Computed values

scalar-relativistic ωB97M-V predicts that an isolated neutral Ge–Sr atom pair (lowest-energy electronic solution found, head-on encounter, energy as E_CM) (remark: not checked against measurements) has a distance of closest approach (at 1 eV) of 2.257 Å, a distance of closest approach (at 3 eV) of 2.017 Å, a distance of closest approach (at 10 eV) of 1.694 Å, a distance of closest approach (at 30 eV) of 1.406 Å, a distance of closest approach (at 100 eV) of 1.099 Å and a distance of closest approach (at 300 eV) of 0.838 Å.
scalar-relativistic MP2 predicts that an isolated neutral Rb–Hf atom pair (lowest-energy electronic solution found, head-on encounter, energy as E_CM) (remark: not checked against measurements; lacks spin-orbit coupling, which matters here) has a distance of closest approach (at 1 eV) of 2.582 Å, a distance of closest approach (at 3 eV) of 2.181 Å, a distance of closest approach (at 10 eV) of 1.808 Å, a distance of closest approach (at 30 eV) of 1.505 Å and a distance of closest approach (at 100 eV) of 1.189 Å.
scalar-relativistic r²SCAN gives an isolated neutral Xe–Re atom pair (lowest-energy electronic solution found, head-on encounter, energy as E_CM) (remark: not checked against measurements; lacks spin-orbit coupling, which matters here) a distance of closest approach (at 1 eV) of 2.564 Å, a distance of closest approach (at 3 eV) of 2.223 Å, a distance of closest approach (at 10 eV) of 1.882 Å, a distance of closest approach (at 30 eV) of 1.591 Å and a distance of closest approach (at 100 eV) of 1.287 Å.
scalar-relativistic MP2 predicts that an isolated neutral Se–Au atom pair (lowest-energy electronic solution found, head-on encounter, energy as E_CM) (remark: not checked against measurements) has a distance of closest approach (at 1 eV) of 1.835 Å, a distance of closest approach (at 3 eV) of 1.757 Å, a distance of closest approach (at 10 eV) of 1.607 Å, a distance of closest approach (at 30 eV) of 1.411 Å, a distance of closest approach (at 100 eV) of 1.164 Å and a distance of closest approach (at 300 eV) of 0.935 Å.
scalar-relativistic MP2 predicts that an isolated neutral Mn–Te atom pair (lowest-energy electronic solution found, head-on encounter, energy as E_CM) (remark: not checked against measurements) has a distance of closest approach (at 1 eV) of 1.925 Å, a distance of closest approach (at 3 eV) of 1.829 Å, a distance of closest approach (at 10 eV) of 1.640 Å, a distance of closest approach (at 100 eV) of 1.115 Å, a distance of closest approach (at 300 eV) of 0.864 Å and a distance of closest approach (at 1000 eV) of 0.617 Å.
scalar-relativistic Hartree-Fock gives an isolated neutral Mn–Rh atom pair (lowest-energy electronic solution found, head-on encounter, energy as E_CM) (remark: not checked against measurements) a distance of closest approach (at 3 eV) of 1.945 Å, a distance of closest approach (at 10 eV) of 1.607 Å, a distance of closest approach (at 30 eV) of 1.309 Å, a distance of closest approach (at 100 eV) of 1.027 Å, a distance of closest approach (at 300 eV) of 0.806 Å and a distance of closest approach (at 1000 eV) of 0.601 Å.
scalar-relativistic Hartree-Fock predicts that an isolated neutral Se–In atom pair (lowest-energy electronic solution found, head-on encounter, energy as E_CM) (remark: not checked against measurements) has a distance of closest approach (at 1000 eV) of 0.660 Å and a distance of closest approach (at 3000 eV) of 0.4682 Å.
scalar-relativistic CCSD(T) predicts that an isolated neutral Mn–In atom pair (lowest-energy electronic solution found, head-on encounter, energy as E_CM) (remark: not checked against measurements) has a distance of closest approach (at 1 eV) of 2.217 Å, a distance of closest approach (at 3 eV) of 1.990 Å, a distance of closest approach (at 10 eV) of 1.679 Å, a distance of closest approach (at 100 eV) of 1.105 Å, a distance of closest approach (at 300 eV) of 0.841 Å and a distance of closest approach (at 1000 eV) of 0.610 Å.
scalar-relativistic MP2 gives an isolated neutral Ni–La atom pair (lowest-energy electronic solution found, head-on encounter, energy as E_CM) (remark: not checked against measurements; far from CCSD(T), as second order isn't enough) a distance of closest approach (at 1 eV) of 1.610 Å, a distance of closest approach (at 3 eV) of 1.562 Å and a distance of closest approach (at 10 eV) of 1.453 Å.
scalar-relativistic CCSD(T) gives an isolated pair of neutral Mo and La atoms (lowest electronic state found, head-on collision, by centre-of-mass energy) (remark: not checked against measurements) a distance of closest approach (at 1 eV) of 1.860 Å, a distance of closest approach (at 3 eV) of 1.788 Å, a distance of closest approach (at 10 eV) of 1.648 Å, a distance of closest approach (at 30 eV) of 1.462 Å, a distance of closest approach (at 100 eV) of 1.214 Å and a distance of closest approach (at 1000 eV) of 0.712 Å.
scalar-relativistic r²SCAN gives an isolated neutral Mg–As atom pair (lowest-energy electronic solution found, head-on encounter, energy as E_CM) (remark: not checked against measurements) a distance of closest approach (at 1000 eV) of 0.4616 Å and a distance of closest approach (at 3000 eV) of 0.3053 Å.
scalar-relativistic Hartree-Fock gives an isolated pair of neutral Nb and Tl atoms (lowest electronic state found, head-on collision, by centre-of-mass energy) (remark: not checked against measurements; lacks spin-orbit coupling, which matters here) a distance of closest approach (at 1 eV) of 2.365 Å, a distance of closest approach (at 3 eV) of 2.163 Å, a distance of closest approach (at 10 eV) of 1.881 Å, a distance of closest approach (at 30 eV) of 1.585 Å and a distance of closest approach (at 100 eV) of 1.256 Å.
scalar-relativistic CCSD(T) gives an isolated neutral Ru–Lu atom pair (lowest-energy electronic solution found, head-on encounter, energy as E_CM) (remark: not checked against measurements) a distance of closest approach (at 30 eV) of 1.360 Å, a distance of closest approach (at 100 eV) of 1.138 Å and a distance of closest approach (at 300 eV) of 0.929 Å.
scalar-relativistic CCSD(T) predicts that an isolated neutral H–Se atom pair (lowest-energy electronic solution found, head-on encounter, energy as E_CM) (remark: not checked against measurements) has a distance of closest approach (at 1 eV) of 1.036 Å, a distance of closest approach (at 3 eV) of 0.978 Å, a distance of closest approach (at 10 eV) of 0.853 Å, a distance of closest approach (at 30 eV) of 0.682 Å, a distance of closest approach (at 100 eV) of 0.462 Å and a distance of closest approach (at 300 eV) of 0.2947 Å.
scalar-relativistic MP2 gives an isolated neutral S–Ba atom pair (lowest-energy electronic solution found, head-on encounter, energy as E_CM) (remark: not checked against measurements) a distance of closest approach (at 1000 eV) of 0.585 Å.
scalar-relativistic LDA predicts that an isolated neutral F–Ni atom pair (lowest-energy electronic solution found, head-on encounter, energy as E_CM) (remark: not checked against measurements) has a distance of closest approach (at 1 eV) of 1.246 Å, a distance of closest approach (at 3 eV) of 1.209 Å, a distance of closest approach (at 10 eV) of 1.117 Å, a distance of closest approach (at 30 eV) of 0.975 Å, a distance of closest approach (at 100 eV) of 0.765 Å and a distance of closest approach (at 300 eV) of 0.570 Å.
scalar-relativistic CCSD(T) predicts that an isolated neutral P–Pd atom pair (lowest-energy electronic solution found, head-on encounter, energy as E_CM) (remark: not checked against measurements) has a distance of closest approach (at 1000 eV) of 0.541 Å and a distance of closest approach (at 3000 eV) of 0.3698 Å.
scalar-relativistic Hartree-Fock gives an isolated neutral Mo–In atom pair (lowest-energy electronic solution found, head-on encounter, energy as E_CM) (remark: not checked against measurements) a distance of closest approach (at 1 eV) of 2.425 Å, a distance of closest approach (at 3 eV) of 2.176 Å, a distance of closest approach (at 10 eV) of 1.851 Å, a distance of closest approach (at 30 eV) of 1.547 Å, a distance of closest approach (at 100 eV) of 1.216 Å and a distance of closest approach (at 300 eV) of 0.942 Å.
scalar-relativistic LDA gives an isolated neutral B–Hg atom pair (lowest-energy electronic solution found, head-on encounter, energy as E_CM) (remark: not checked against measurements) a distance of closest approach (at 1000 eV) of 0.4305 Å and a distance of closest approach (at 3000 eV) of 0.2814 Å.
scalar-relativistic Hartree-Fock predicts that an isolated pair of neutral Si and Ba atoms (lowest electronic state found, head-on collision, by centre-of-mass energy) (remark: not checked against measurements) has a distance of closest approach (at 1000 eV) of 0.568 Å and a distance of closest approach (at 3000 eV) of 0.3802 Å.
scalar-relativistic PBE0 predicts that an isolated neutral Ca–Bi atom pair (lowest-energy electronic solution found, head-on encounter, energy as E_CM) (remark: not checked against measurements) has a distance of closest approach (at 300 eV) of 0.903 Å, a distance of closest approach (at 1000 eV) of 0.649 Å and a distance of closest approach (at 3000 eV) of 0.4561 Å.
scalar-relativistic ωB97M-V gives an isolated neutral Fe–Tc atom pair (lowest-energy electronic solution found, head-on encounter, energy as E_CM) (remark: not checked against measurements) a distance of closest approach (at 1000 eV) of 0.598 Å and a distance of closest approach (at 3000 eV) of 0.4186 Å.
scalar-relativistic LDA gives an isolated neutral Fe–Ba atom pair (lowest-energy electronic solution found, head-on encounter, energy as E_CM) (remark: not checked against measurements) a distance of closest approach (at 1 eV) of 1.706 Å, a distance of closest approach (at 3 eV) of 1.632 Å, a distance of closest approach (at 10 eV) of 1.486 Å, a distance of closest approach (at 30 eV) of 1.301 Å, a distance of closest approach (at 100 eV) of 1.066 Å and a distance of closest approach (at 300 eV) of 0.853 Å.
scalar-relativistic CCSD(T) predicts that an isolated neutral K–Re atom pair (lowest-energy electronic solution found, head-on encounter, energy as E_CM) (remark: not checked against measurements) has a distance of closest approach (at 300 eV) of 0.843 Å and a distance of closest approach (at 1000 eV) of 0.609 Å.
scalar-relativistic Hartree-Fock gives an isolated neutral Ti–Pd atom pair (lowest-energy electronic solution found, head-on encounter, energy as E_CM) (remark: not checked against measurements) a distance of closest approach (at 1000 eV) of 0.596 Å and a distance of closest approach (at 3000 eV) of 0.4102 Å.
scalar-relativistic ωB97M-V predicts that an isolated pair of neutral H and C atoms (lowest electronic state found, head-on collision, by centre-of-mass energy) (remark: not checked against measurements) has a distance of closest approach (at 1000 eV) of 0.0627 Å.
scalar-relativistic ωB97M-V gives an isolated neutral C–Ar atom pair (lowest-energy electronic solution found, head-on encounter, energy as E_CM) (remark: not checked against measurements) a distance of closest approach (at 1 eV) of 1.787 Å, a distance of closest approach (at 3 eV) of 1.489 Å, a distance of closest approach (at 10 eV) of 1.202 Å, a distance of closest approach (at 30 eV) of 0.977 Å, a distance of closest approach (at 100 eV) of 0.743 Å and a distance of closest approach (at 300 eV) of 0.510 Å.
scalar-relativistic Hartree-Fock gives an isolated pair of neutral Ge and Tl atoms (lowest electronic state found, head-on collision, by centre-of-mass energy) (remark: not checked against measurements) a distance of closest approach (at 300 eV) of 0.935 Å, a distance of closest approach (at 1000 eV) of 0.688 Å and a distance of closest approach (at 3000 eV) of 0.506 Å.
scalar-relativistic MP2 predicts that an isolated pair of neutral V and Sb atoms (lowest electronic state found, head-on collision, by centre-of-mass energy) (remark: not checked against measurements) has a distance of closest approach (at 1 eV) of 1.984 Å, a distance of closest approach (at 3 eV) of 1.865 Å, a distance of closest approach (at 10 eV) of 1.650 Å, a distance of closest approach (at 30 eV) of 1.408 Å, a distance of closest approach (at 100 eV) of 1.123 Å and a distance of closest approach (at 300 eV) of 0.854 Å.
scalar-relativistic CCSD(T) gives an isolated neutral P–Te atom pair (lowest-energy electronic solution found, head-on encounter, energy as E_CM) (remark: not checked against measurements) a distance of closest approach (at 1000 eV) of 0.571 Å.
scalar-relativistic r²SCAN predicts that an isolated neutral Ca–Cs atom pair (lowest-energy electronic solution found, head-on encounter, energy as E_CM) (remark: not checked against measurements) has a distance of closest approach (at 1 eV) of 2.815 Å, a distance of closest approach (at 3 eV) of 2.355 Å, a distance of closest approach (at 10 eV) of 1.922 Å, a distance of closest approach (at 30 eV) of 1.557 Å, a distance of closest approach (at 100 eV) of 1.184 Å and a distance of closest approach (at 300 eV) of 0.882 Å.
scalar-relativistic r²SCAN predicts that an isolated neutral Ni–Y atom pair (lowest-energy electronic solution found, head-on encounter, energy as E_CM) (remark: not checked against measurements) has a distance of closest approach (at 1 eV) of 1.632 Å, a distance of closest approach (at 3 eV) of 1.560 Å, a distance of closest approach (at 10 eV) of 1.418 Å, a distance of closest approach (at 30 eV) of 1.236 Å, a distance of closest approach (at 100 eV) of 1.005 Å and a distance of closest approach (at 300 eV) of 0.799 Å.